compound  method  intrinsic activation energy of the surface step, from the adsorbed reactant [eV]
dissociation step *CCHCCHO → *CCHO + *CHC on the (321) facet of Mo  RPBE//rev-vdW-DF2  0.72